Simulation summary

HSE06-D3(BJ)//r2SCAN+rVV10 predicts that the reaction PH2C(CH3)3(g) → PHC(CH3)3* + H* (dissociative adsorption; PHC(CH3)3 goes to the In atom and H to the P atom) at the two atoms of one dimer (bare In and bare P) on clean InP(001)-2×4 with mixed dimers (2.77 nm² cell) (remark: not checked against measurements) has a reactant adsorption energy (negative if bound) of -1.20 eV and an overall reaction energy, from the separated reactants to the product of -0.99 eV.
r2SCAN+rVV10 predicts that a freestanding (101)-oriented tetragonal Hf0.5Zr0.5O2 (P42/nmc) thin film with a thickness of 6 cation layers (indexed on a 3.6 × 3.6 × 5.2 Å cell, Hf and Zr in alternate planes, bare, doped with 2 La for Hf and 1 O vacancy per 45 Å² cell, dopants in the second cation layer) (remark: not checked against measurements; the doped film is only metastable; the k-mesh can miss a band edge) has an ionization potential (IP) at the face nearest the dopants of 5.82 eV, a far-side ionization potential (IP) of 7.14 eV, a dopant-side electron affinity of 2.19 eV, an electron affinity of the far surface of 3.51 eV and a theoretical band-gap energy (counting any surface states) of 3.63 eV.
CCSD(T)//PBE0-D3(BJ) predicts that the gas-phase reaction [SrBr2]2 → 2 SrBr2 (remark: not checked against measurements) has an enthalpy change of dissociation at 298 K of 237.0 kJ/mol.
rev-vdW-DF2 gives Al(CH3)Cl2* on W(110) (remark: some starts fell apart, so it may be short-lived) a smallest bond length between Al of the adsorbate and W of the surface of 2.71 angstrom, a smallest bond length between Cl of the adsorbate and W of the surface of 2.55 angstrom, a d(Al–C) in the adsorbate of 1.96 angstrom, a d(C–H) in the adsorbate of 1.10 angstrom and a d(Al–Cl) in the adsorbate of 2.31 angstrom.
DFT-r2SCAN predicts that Rh substituting for Zr in baddeleyite (ZrO2) (lowest formation energy configuration for each q) (remark: the supercell may bias an open shell's anisotropy; not checked against measurements) has a lowest eigenvalue of the elastic dipole tensor in charge state 0 (positive for lattice expansion) of -11.0 eV, an intermediate eigenvalue of the elastic dipole tensor in charge state 0 (positive for lattice expansion) of -1.3 eV and a largest principal value of the elastic dipole tensor in charge state 0 (positive for lattice expansion) of 3.6 eV.
RPBE on rescaled rev-vdW-DF2 geometries gives one F atom filling a single Sc vacancy 4.9 Å beneath the Al/Sc-terminated (111) facet of Al3Sc (F moves off-site on relaxation) (remark: the same calculation in rev-vdW-DF2 missed its lab check on pure metals) a reaction energy for substituting F for Sc, consuming HF(g) and yielding ½ H2(g) and Sc(s) of 2.57 eV.
r2SCAN+rVV10 gives antipolar o-ZrO2 (Pbca) doped with 3.12 cat.% Gd and with F on 1.56% of the anion sites (zero stress, one Zr31GdO63F special quasirandom structure (SQS)) a Bader charge of Gd (average) of 2.22 e, a Bader charge of Zr (average) of 2.69 e, a Bader charge of O (average) of -1.35 e and a Bader charge of F (average) of -0.82 e.
rev-vdW-DF2//r2SCAN+rVV10 gives the reaction SH* → S* + H* (decomposition of an adsorbed fragment; the group's H moves to a surface Si atom that is two bonds from its site, and its S atom bonds to a surface Si atom that is two bonds from its site) at the two atoms of one dimer (Si-SH and Si-H) on otherwise clean silicon (001)-(2×1) surface (lateral cell area of 2.36 nm²) (remark: r2SCAN+rVV10 missed its lab check on barriers; a spin crossing wasn't calculated; its electronic state is in doubt) a reverse barrier of 0.80 eV.
HSE06 on r2SCAN+rVV10 geometries gives wurtzite-type GaN with calcium substituted on 4.17% and silicon on 4.17% of the cation sites (fully relaxed, one Ga44Ca2Si2N48 SQS, lowest unconstrained polarization switching pathway found for 48 f.u.) a theoretical band-gap energy (at the transition state) of 3.12 eV.
r2SCAN+rVV10 gives the band of the bend of OH bonded to two Sr (mixed with the skeletal bend at OH bonded to two Sr and Ti; 5 modes per cell) on hydroxylated tetragonal SrTiO3(001), SrO-ended, with 3.3 OH that bridge two Sr and 3.3 lattice OH per nm² (A_cell = 1.2 nm²) (remark: such values missed their lab check in r2SCAN+rVV10; the real surface's full reconstruction is left out) a lowest harmonic frequency in the band of 452 cm^-1 and a highest harmonic frequency in the band of 482 cm^-1.
rev-vdW-DF2//r2SCAN+rVV10 gives the reaction Si3H8(g) + H* → Si2H5* + SiH4(g) (exchange with a surface group; the molecule's Si atom gives one of its own H atoms to the leaving group, and takes the surface's) at a surface Ge atom on Ge(110)-H surface (lateral cell area of 1.36 nm²) (remark: not checked against measurements) a forward reaction barrier from the adsorbed state of 1.61 eV, an ETS − E(separated reactants) of 1.27 eV, a ΔE‡_rev (adsorbed products) of 1.90 eV and a maximum uphill energy along the full pathway through desorption, from any state to any later one of 1.61 eV.
ωB97M-V//PBE0-D3(BJ) gives the gas-phase reaction SnH3(vinyl) → SnH2 + C2H4 (remark: not checked against measurements) a HTS − H_reactants at 298 K, single step of 233.7 kJ/mol, a ΔG^‡ for one step at 298 K, 1 bar of 234 kJ/mol, a ΔG^‡ for one step at 500 K, 1 bar of 234 kJ/mol and a ΔG^‡ for one step at 700 K, 1 bar of 234 kJ/mol.
PBE0-D3(BJ)//ωB97X-D3(BJ) gives the gas-phase dissociation ZnCl(Me-amd) → ZnCl + Me-amd (Me-amd: N,N'-dimethylacetamidinato) (remark: not checked against measurements) a bond strength (BDE, 0 K) of 3.56 eV.
DFT-PBEsol gives polar orthorhombic (Pca21) HfO2 ((111) film at -3% biaxial strain, uniform polarization reversal with oxygen crossing the cation planes, through Pbcm) (remark: not checked against measurements) a polarisation switching barrier of 142.1 meV per formula unit and a Ps = ΔP/2 along the c axis of 65.4 μC cm⁻².
PBE0-D3(BJ)/SMD//B3LYP-D4 gives the breaking of the Ge-O bond in a cluster model of GeO2, Ge(OGeH3)(OH)2-OGeH3, on reaction with HCl in the aqueous phase (extra explicit H2O: 3, etchant: 1 mol/L, preassociated, mechanism: associative) (remark: this method missed its lab check) an overall free-energy barrier ΔG‡ (25 °C, largest climb from the reactants or any earlier minimum) of 25.8 kJ/mol and a log10 of the reaction rate per bond in 1/s from the Eyring equation at 25 °C with the preassociated etchant complex at 1 M of 8.3.
r2SCAN on HSE06 geometries predicts that La substituting for Hf in HfZrO4 in Pc, no. 7 (polar orthorhombic phase, Hf and Zr in alternate (001) planes, charge 0, spin 1/2, about C1 symmetry, nucleus: Hf with 7 O at 2.02 to 2.23 Å, 2.2 Å from the atom with the most spin) (remark: a lower, rearranged state exists; the defect's images may have set the spin's place) has a Voronoi atomic spin population ρ of -0.015 electrons.
optB88-vdW//rev-vdW-DF2 predicts that the reaction Ru(Me-amd)2(CO)2(g) + 1/2 Si2H6(g) → RuSi(s) + 2 CH3NCCH2(g) + 2 HCN(g) + 2 CO(g) + 9/2 H2(g) (Me-amd: N,N'-dimethylacetamidinate) (remark: this method missed its lab check, putting depositions too far uphill) has a reaction energy (electronic) of 7.61 eV, a thermodynamic driving force as ΔG of reaction at 200 °C, each gas at 1 bar of 0.47 eV, a thermodynamic driving force as ΔG of reaction at 300 °C, each gas at 1 bar of -0.77 eV and a thermodynamic driving force as ΔG of reaction at 400 °C, each gas at 1 bar of -2.03 eV.
optB88-vdW//rev-vdW-DF2 gives Cl atom transfer from adsorbed AlH2Cl to the Al-terminated RuAl(100) surface, leaving AlH2* (remark: the same calculation in rev-vdW-DF2 missed its lab check) an activation energy from the adsorbed reactant of 0.49 eV and a transition-state level on the energy profile, with the gas-phase reactant as zero of -1.92 eV.
r2SCAN molecular dynamics gives the N primary knock-on atom (PKA) in Si3N4 (β-Si3N4 structure, PKA off the threefold axes with 3 Si neighbors, 182-atom supercell, 0 K, recoil direction [-0.03 -0.1 0.13 1], 60° from the direction to a bonded neighbor, impact parameter 0.3 Å with the Si atom 3.4 Å ahead) a max. PKA displacement (E_PKA = 11.9 eV) of 1.47 angstrom, a max. PKA displacement (E_PKA = 14.3 eV) of 1.68 angstrom, a max. PKA displacement (E_PKA = 17.2 eV) of 1.92 angstrom, a max. PKA displacement (E_PKA = 20.6 eV) of 2.08 angstrom, a max. PKA displacement (E_PKA = 24.8 eV) of 2.18 angstrom and a max. PKA displacement (E_PKA = 29.7 eV) of 2.26 angstrom.
harmonic transition-state theory on optB88-vdW//rev-vdW-DF2 predicts that the reaction CHCHCHCH* + O* → CHCHCHC* + OH* on Mo(110) (remark: the same calculation in rev-vdW-DF2 missed its lab check on barriers) has a log10 of the forward rate constant in site⁻¹ s⁻¹ at 200 °C and unit coverages of 0.1, a log10 of the forward rate constant in site⁻¹ s⁻¹ at 300 °C and unit coverages of 2.3, a log10 of the forward rate constant in site⁻¹ s⁻¹ at 400 °C and unit coverages of 3.9 and a log10 of the backward rate constant in site⁻¹ s⁻¹ at 300 °C and unit coverages of 9.0.
DFT-r2SCAN gives Li substituting for Zn next to W substituting for In in InGaZnO4 in P2/m, no. 10 (cation-ordered structure, lowest-energy configuration for each charge state) (remark: the supercell may bias an open shell's anisotropy; not checked against measurements) a dE_f/dε for biaxial strain in the (001) plane, tension positive, q = 0 of 38 meV/% and a formation energy change per unit tensile strain under [100] uniaxial stress, defect charge 0 of -8 meV/%.
LAK on r2SCAN geometries gives a Ga atom (bonded to 4 O at 1.82 to 1.85 Å) in amorphous InGaZnO_x (In/Ga/Zn molar ratio 2/1/3) (sample 2, generated by quenching, no defect introduced) (remark: such values missed their lab check; a learned potential made the glass; the sign means little, as η is near 1) a ⁷¹Ga C_Q of 7.6 MHz.
HSE06 on r2SCAN geometries gives InGaZnO4 (R3m) with Sb on 25% of the Zn sites (3.1×10²¹ cm⁻³) (crystal with Ga and Zn in separate layers, periodic array of neutral dopants, at the undoped r2SCAN lattice, site symmetry m, no spin-orbit coupling) (remark: this method missed its lab check; the mass is rough, as the band is strongly mixed) a conduction-electron optical mass m_opt of 0.734 m_e and an unscreened plasma frequency of 2.40 eV.
LAK on r2SCAN geometries predicts that a Ga atom (bonded to 4 O; 3.48 Å from the defect) at an O vacancy (charge +2; the missing O was bonded to 3 Ga; nearest metals Ga at 2.0 Å, Ga at 2.2 Å, Ga at 2.4 Å, Zn at 3.1 Å and Ga at 3.1 Å) in amorphous GaZnO_x (Ga/Zn = 2/1) (remark: such values missed their lab check; a learned potential made the glass) has a ⁷¹Ga C_Q of 16.7 MHz.